Formula & Symmetry & Case & Theory & Remark & Result \\
\hline
wurtzite AlN with Ca on 16.7% of the cation sites and Si on 16.7% of the cation sites & - & (0001) film at +3% biaxial strain, one quasi-random Al32Ca8Si8N48 cell, single domain & r2SCAN & the same calculation in r2SCAN+rVV10 missed its lab check & piezoelectric constant d33,f of a clamped film (along its normal) 6.49 pm/V \\
am-InGaZnO4 & - & O atom (bonded to 1 In, 1 Ga and 1 Zn; 3.55 Å from the defect) at interstitial H (charge -1; as a hydroxyl; nearest metals Ga at 2.4 Å, Ga at 2.4 Å, Zn at 2.6 Å, Zn at 3.1 Å and Zn at 3.1 Å) & LAK on r²SCAN geometries & such values missed their lab check; a learned potential made the glass; metals trap two of the electrons, and in HSE06 such forms are almost never as stable as charge +1; includes a lasting rearrangement of the glass; the sign means little, as η is near 1 & quadrupole coupling C_Q of ¹⁷O -2.72 MHz \\
Ge & Fd-3m & under a constant hydrostatic pressure of 4 GPa, in tension along [111], other stresses relaxed, stress and strain counted from the hydrostatic state & r2SCAN & - & true tensile stress (at 1% tensile strain) 1.68 GPa; true tensile stress (at 2.5% tensile strain) 4.19 GPa; true tensile stress (at 5% tensile strain) 7.93 GPa; true tensile stress (at 7.5% tensile strain) 11.2 GPa; true tensile stress (at 10% tensile strain) 14.0 GPa; true tensile stress (at 12.5% tensile strain) 16.1 GPa \\
gas-phase reaction TaBr5 → TaBr4 + Br & - & - & a collision-limit estimate on r²SCAN-D4//PBE0-D3(BJ) & not checked against measurements & log10 of an upper bound on the high-pressure rate constant in s⁻¹ (200 °C) -14.1; log10 of an upper bound on the high-pressure rate constant in s⁻¹ (300 °C) -8.7; log10 of an upper bound on the high-pressure rate constant in s⁻¹ (400 °C) -4.9 \\
formation of [Ni(C6H12NO4)(H2O)2]⁺ from [Ni(H2O)6]²⁺ and C6H12NO4⁻ with release of 4 H2O in aqueous solution & - & ligand, in any protonation state: bicinate & r²SCAN-D4/SMD//B3LYP-D4 with 12 explicit outer waters & the same calculation in ωB97M-V/SMD missed its lab check; the method's mean absolute error on like measurements is 1.9 log units & log10 of the binding constant at 25 °C 12.0 \\
ZrO2 (Pca2₁) & - & on a (001) polar-phase template at -3% epitaxial strain, each phase in its own minimum-energy orientation & HSE06 on r²SCAN+rVV10 geometries & not checked against measurements & highest filled level relative to the polar Pca21 film's (aligned at the anions) -0.12 eV; lowest empty level relative to the polar Pca21 film's (aligned at the anions) -0.12 eV \\
wurtzite aluminium nitride & P63mc & B incorporated on the Al sublattice adjacent to Si incorporated on the Al sublattice, lowest-energy structure taken separately for each charge & HSE06 & not checked against measurements & lowest principal value of the elastic dipole (positive if it expands the crystal) (charge -1, Fermi level at the valence band top) -13.5 eV; middle principal value of the elastic dipole (positive if it expands the crystal) (charge -1, Fermi level at the valence band top) -10.3 eV; highest principal value of the elastic dipole (positive if it expands the crystal) (charge -1, Fermi level at the valence band top) 5.5 eV \\
free pair of neutral argon and rubidium atoms & - & head-on impact, CM-frame energies, lowest electronic state obtained & scalar-relativistic MP2 & not checked against measurements & distance of closest approach (at 1000 eV) 0.541 Å \\
Sc-doped rutile TiO2 with 2 Sc replacing Ti and 1 O vacancy per 8 formula units & - & most stable configuration found, (101)-oriented film coherently strained on SnO2, P1 symmetry, axes of the ideal rutile cell, monodomain, 0 K, fixed strain & LDA & the same calculation in r2SCAN+rVV10 missed its lab check; undoped rutile TiO2 comes out much too soft & lowest principal static permittivity 17.9; middle principal static permittivity 39.4; highest principal static permittivity 96.2 \\
gas-phase dissociative electron attachment e⁻ + In(SiMe3)Cl2 → In(SiMe3)Cl⁻ + Cl & - & - & B2GP-PLYP-D3(BJ)//ωB97X-D3(BJ) & not checked against measurements & thermochemical threshold energy at 0 K 2.01 eV \\
amorphous SiO2 with a surface OH density of 4.1 nm⁻² & - & surface O atom (bonded to Si, and to Zr of the adsorbate; 0.4 Å below the adsorbate-free surface's top heavy atom) beside reacted Zr(NEtMe)4 (turned into C12H34N4Zr (with H2 from the slab, on O)), surface concentration Γ = 0.69 nm⁻² & r²SCAN on r²SCAN+rVV10 geometries & one small patch, and a learned potential made the glass; the surface is metastable, as it has a lower form; other products may be lower & Bader charge of O (ground state) -1.48 e; Bader charge of O (with the core hole, counting its charge) -0.85 e \\
gas-phase dissociative ionization e⁻ + Zr(OtBu) → Zr⁺ + OtBu + 2 e⁻ & - & - & r²SCAN-D4//ωB97X-D3(BJ) & not checked against measurements; an atom's spin-orbit lowering may be too small & thermochemical threshold energy at 0 K 11.21 eV \\
O(2×2)/Ru(0001) (θ = 0.25 ML, hcp hollow) & - & reaction H2S → SH* + H* (dissociative adsorption), slab model with a 1.01 nm² lateral cell & transition-state theory on r²SCAN+rVV10 & this method missed its lab check on barriers & log10 of the rate constant of crossing the barrier in s⁻¹ (from the adsorbed state, 100 °C) 8.2; log10 of the rate constant of crossing the barrier in s⁻¹ (from the adsorbed state, 200 °C) 9.2; log10 of the rate constant of crossing the barrier in s⁻¹ (from the adsorbed state, 300 °C) 9.8; log10 of the rate constant of crossing the barrier in s⁻¹ (from the adsorbed state, 400 °C) 10.3 \\
the gas-phase dissociative ionization e⁻ + AlH(nPr) → Al(nPr) + H⁺ + 2 e⁻ & - & - & CCSD(T)//ωB97X-D3(BJ) & not checked against measurements & thermochemical threshold energy at 0 K 15.58 eV \\
Al2O3 on (0001) Al0.25Ga0.75N & - & Ga atom (bonded to 3 N at 1.97 to 2.01 Å; 1.9 Å from the defect's centre; 5.9 Å into the Al0.25Ga0.75N from the interface at the Ga face (0001) of Al0.25Ga0.75N) at an N vacancy (charge 0; spin moment 1 μB; 6.1 Å into the Al0.25Ga0.75N from the interface at the N face (000-1) of Al0.25Ga0.75N) in a stack & PBEsol ΔSCF on HSE06 geometries & atoms' shifts narrowly missed their lab check; one small model of the interface; the glass has partly ordered & initial-state part of the Ga 2p shift (relative to the mean line inside the Al0.25Ga0.75N without the defect) 0.10 eV; final-state (screening) part of the Ga 2p shift (relative to the mean line inside the Al0.25Ga0.75N without the defect) -0.49 eV \\
gas-phase reaction HfCpMe3 → HfCpMe2 + Me & - & - & CCSD(T)//PBE0-D3(BJ) & not checked against measurements & bond dissociation enthalpy at 298 K 326.2 kJ/mol \\
single Rh atom on free-standing graphene with a six-atom vacancy (one ring removed) whose 6 edge atoms are each terminated by one H & - & - & rev-vdW-DF2 on r²SCAN+rVV10 geometries & the same calculation in r2SCAN+rVV10 missed its lab check & binding energy (at its deepest site, against the free atom, positive if bound) 2.49 eV; energy relative to the free atom (at the transition state for passing through) -1.65 eV; energy relative to an adatom on the pristine sheet (at its deepest site) -0.72 eV; energy relative to an adatom on the pristine sheet (at the transition state for passing through) 0.12 eV \\
gaseous ZrEtCl3 & - & name: trichloro(ethyl)zirconium & B2GP-PLYP-D3(BJ)//ωB97X-D3(BJ) & not checked against measurements & vertical ionization energy 9.75 eV; adiabatic ionization energy 8.92 eV; vertical electron affinity 0.52 eV; adiabatic electron affinity 1.10 eV; anion vertical detachment energy 1.70 eV \\
gas-phase negative ion formation via e⁻ + NbF3Cl2 → NbF2Cl2⁻ + F & - & - & PBE0-D3(BJ)//ωB97X-D3(BJ) & not checked against measurements; a ground state's spin is unsure & thermochemical threshold energy at 0 K 2.86 eV \\
SnF4(001) & - & ligand transfer F* + SiHCl(CH3)2 → Cl* + SiHF(CH3)2, which hands Cl to a top Sn atom (originally bonded to 6 F), 1.65 nm² cell & HSE06-D3(BJ)//r²SCAN+rVV10 & not checked against measurements & adsorption energy before reaction (negative if bound) -0.28 eV; reaction energy (from the separated reactants to the separated products) -0.73 eV; reaction energy (from the separated reactants to the adsorbed products, before desorption) -1.20 eV; desorption energy of the gaseous product 0.47 eV \\
Ge dangling bond (backed by two Si and one Ge) with added H near the interface of SiO2 on relaxed Si0.5Ge0.5(001) & - & at a depth of 1.4 Å in the Si0.5Ge0.5 from interface 1 & HISS & one site in one model; a lower structure may be missing; the same calculation in HSE06 missed its lab check & passivation reaction energy (negative if exothermic) exchanging atoms with H2 molecules (Fermi level at mid-gap of Si0.5Ge0.5) -0.88 eV \\
amorphous Al2O3 on amorphous In3GaZn2O8 & - & O atom (bonded to 2 Al at 1.73 to 1.74 Å with an angle of 138°; 4.9 Å from the defect's centre; 1.8 Å into the amorphous Al2O3 from the interface) at an O vacancy (charge +2; 2.8 Å into the amorphous In3GaZn2O8 from the interface) in a stack & HSE06 ΔSCF & atoms' shifts narrowly missed their lab check; one small model of the interface; includes a wider rearrangement of the stack; atoms move off their sites; includes this model's interface dipole & core-level O 1s binding-energy shift (relative to the mean line inside the amorphous In3GaZn2O8 without the defect) 0.48 eV \\
amorphous ternary oxide containing indium and gallium in a mole ratio of 3 to 1 & - & In atom (bonded to 5 O; 3.92 Å from the defect) at an O vacancy (charge 0; the missing O was bonded to 2 In and 2 Ga; nearest metals Ga at 1.8 Å, In at 1.9 Å, Ga at 2.2 Å, In at 2.7 Å and Ga at 3.3 Å) & r2SCAN & such values missed their lab check, which had only other elements; a learned potential made the glass; it may ionize in a larger cell & quadrupole coupling C_Q of ¹¹⁵In -205 MHz; field-gradient asymmetry η 0.89 \\
reaction cyclo[C(CH3)(SiH2)CHCHCHCH]* → (MeCp)* + SiH2* on Sc/Si-terminated ScSi(010) (axes c < a < b) & - & - & RPBE//rev-vdW-DF2 & the program warned about an electronic state & activation barrier from the adsorbed reactant 0.28 eV \\
gaseous [Pb(OH)2]2 & - & - & PBE0-D3(BJ) & - & shortest Pb-O distance (centre to ligand) 2.079 Å; longest Pb-O distance (centre to ligand) 2.313 Å; intrinsic atomic orbital charge on the central Pb 0.99 e; Bader charge on the central Pb 1.29 e; distance between the two central atoms 3.570 Å \\
gas-phase reaction [BMe2Et]2 → 2 BMe2Et & - & - & PBE0-D3(BJ) & not checked against measurements; the dimer is a loose pair & dissociation enthalpy at 298 K 11.2 kJ/mol; reaction entropy at 298 K and 1 bar 153 J/(mol K) \\
Si-terminated Mo5Si3(110) with an adlayer of N atoms & - & slab area 1.01 × 10⁻¹⁴ cm² per cell & RPBE//rev-vdW-DF2 & not checked against measurements; the surface itself rearranges & mean formation energy per adsorbate (14.9 per nm², against N2(g)) -0.24 eV; mean formation energy per adsorbate (17.9 per nm², against N2(g)) -0.13 eV \\
gas-phase dissociative electron attachment e⁻ + GaBr3(NCMe) → GaBr2(NCMe) + Br⁻ & - & NCMe: acetonitrile & ωB97M-V//ωB97X-D3(BJ) & not checked against measurements & thermochemical threshold energy at 0 K 0.45 eV \\
Ir(cyclo[C(CHCH3)CHCHCHCH]) adsorbed on Al/Ir-terminated IrAl(110) & - & - & rev-vdW-DF2 & - & net Bader charge on the adsorbate -0.87 e; work function change on adsorption (one adsorbate per 1.02 nm²) -1.16 eV; highest harmonic wavenumber of the adsorbate 3079 cm-1 \\
a Si dangling bond (backed by two Si and one Ge) near the interface of HfO2/SiO2 on Si0.75Ge0.25(001) strained to Si & - & 0.4 Å into the Si0.75Ge0.25 from interface 1, the upper (001) face of Si0.75Ge0.25 against SiO2, total charge +1, reaction: Si-H + H on an anion → bare Si + H2 & r2SCAN & one path at one site in one model; the same calculation in HSE06 missed its lab check & reverse barrier 0.95 eV \\
hydroxylated α-Al2O3(0001) termination with 15.3 μ-OH/nm² & - & I atom (no bond to the surface; accepting 3 H bonds from O) of reacted HI (split into I (with no bond to the surface) and H (on O)), surface concentration Γ = 0.73 nm⁻² & r²SCAN on r²SCAN+rVV10 geometries & other products may be lower & Bader charge of I (ground state) -0.72 e; Bader charge of I (with the core hole, counting its charge) 0.10 e; adsorbate's gain of Bader electrons with the core hole (which overstates the charge transfer) 0.19 \\
amorphous multicomponent oxide with In, Ga and Zn cations in a mole ratio of 2:1:2 & - & O atom (neighbours Ga at 1.79 Å (which has 4 O), In at 2.09 Å (5 O), In at 2.13 Å (5 O); 2.31 Å from the defect) at an O vacancy holding one H (charge +1; as H on metal; the missing O was bonded to 2 In, 1 Ga and 1 Zn; nearest metals Zn at 1.9 Å, In at 2.2 Å, Ga at 2.4 Å, In at 2.6 Å and Zn at 3.1 Å) & r²SCAN ΔSCF & not checked against measurements; a learned potential made the glass; without the cell's charged background, about 0.2 eV higher per unit of positive charge & core-level O 1s binding-energy shift (relative to its element's mean in the defect-free film) 0.36 eV \\